Computed values

We ran HSE06 on monoclinic Ba2LaTaO6 (space group C2/m) and found that its heat of formation is -3.25 eV atom⁻¹.
We ran PBEsol on Zr3RhPd2Al3 (space group P-62m) and found that its heat of formation is -0.80 eV atom⁻¹.
We ran r2SCAN on tetragonal SrRu2GeAs (space group I4mm) and found that its heat of formation is -0.67 eV atom⁻¹.
When ZnAl (space group P4/mmm) is calculated with HSE06 (remark: doubtful: it includes the strain energy of another functional's geometry), the heat of formation is 0.05 eV atom⁻¹.
When WCl4 (space group C2/m) is calculated with LDA (remark: doubtful: it includes the strain energy of another functional's geometry), the heat of formation is -1.11 eV atom⁻¹. When it is measured, the formation enthalpy is -443 kJ/mol (298 K).
We ran r2SCAN on tetragonal CaHfV2O8 (space group I-4m2) and found that its heat of formation is -3.11 eV atom⁻¹.
We ran optB86b-vdW on Rb2AgBr3Cl (space group Amm2) (remark: doubtful: it includes the strain energy of another functional's geometry) and found that its heat of formation is -1.40 eV atom⁻¹.
When Pt3TiTeSe7 (space group Cm) is calculated with optB88-vdW, the heat of formation is -0.51 eV atom⁻¹.
We ran r2SCAN+SOC on orthorhombic TiV6Mo5 (space group Cmmm) and found that its heat of formation is -0.10 eV atom⁻¹.
We ran r2SCAN on tetragonal MnCoZn2 (space group I4/mmm) and found that its heat of formation is -0.15 eV atom⁻¹.
We ran r2SCAN+D3(BJ) on a freestanding sheet of monoclinic PtSe2Br2 (space group C2/m) (1 monolayer) and found that its heat of formation is -0.42 eV atom⁻¹.
We ran PBEsol on Mg3La (space group P63/mmc) and found that its heat of formation is -0.08 eV atom⁻¹. In experiments on Mg3La (Fm-3m), the formation enthalpy is -0.139 eV/atom.
When TiVN (space group P3m1) is calculated with r2SCAN, the heat of formation is -1.26 eV atom⁻¹.
When cubic V2Al3 (space group P4132) is calculated with HSE06 (remark: doubtful: it includes the strain energy of another functional's geometry), the heat of formation is -0.21 eV atom⁻¹.
We ran LDA on Nb3Ru (space group Cmcm) (remark: doubtful: it includes the strain energy of another functional's geometry) and found that its heat of formation is -0.18 eV atom⁻¹.
When monoclinic Ag2In2STe2Se (space group C2) is calculated with PBEsol, the heat of formation is -0.29 eV atom⁻¹.
When triclinic BaNi3Ga2 (space group P-1) is calculated with r2SCAN, the heat of formation is -0.30 eV atom⁻¹.
We ran MS-PBEl on tetragonal Ba3Mg2 (space group P4/mmm) (remark: doubtful: it includes the strain energy of another functional's geometry) and found that its heat of formation is -0.03 eV atom⁻¹.
We ran PBEsol on monoclinic Li2BrI (space group Cm) and found that its heat of formation is -1.51 eV atom⁻¹.
We ran PET-OMat-S (machine-learned potential) on hexagonal La3FeAl3Si2 (space group P-62m) and found that its heat of formation is -0.54 eV atom⁻¹.
We ran MACE-MPA-0 (machine-learned potential) on monoclinic Sr2AlGeP (space group P21/m) and found that its heat of formation is -0.73 eV atom⁻¹.
We ran PET-MAD-S 1.6 (machine-learned potential) on hexagonal Nb2V3Al (space group P63/mmc) and found that its heat of formation is -0.14 eV atom⁻¹.
We ran HSE06 on monoclinic Cu2ZnSiS3Se (space group Cm) and found that its heat of formation is -0.66 eV atom⁻¹.
We ran PET-OMat-S (machine-learned potential) on Co3PdNi2 (space group P4/mmm) and found that its heat of formation is 0.06 eV atom⁻¹.
When Rb2TiCl4Br2 (space group I4/mmm) is calculated with LDA (remark: doubtful: it includes the strain energy of another functional's geometry), the heat of formation is -2.05 eV atom⁻¹.
We ran SevenNet-l3i5 (machine-learned potential) on monoclinic La2Ir2RuNi (space group C2/m) and found that its heat of formation is -0.50 eV atom⁻¹.
We ran PET-OMat-S+D3(BJ) (machine-learned potential) on monoclinic MgZnTe2 (space group Pm) and found that its heat of formation is -0.58 eV atom⁻¹.
When HfZrVTe6 (space group Cm) is calculated with MACE-MPA-0 (machine-learned potential) (remark: doubtful: it includes the strain energy of another functional's geometry), the heat of formation is -0.67 eV atom⁻¹.
When SrIn8 (space group I4/mmm) is calculated with HSE06 (remark: doubtful: it includes the strain energy of another functional's geometry), the heat of formation is -0.15 eV atom⁻¹.
We ran rev-vdW-DF2 on monoclinic CoSBr (space group C2/m) and found that its heat of formation is -0.60 eV atom⁻¹.
When orthorhombic NbMoCo2Si2 (space group Pmn21) is calculated with r2SCAN, the heat of formation is -0.56 eV atom⁻¹.
When InGaS3 (space group P61) is calculated with MACE-MPA-0 (machine-learned potential), the heat of formation is -0.64 eV atom⁻¹.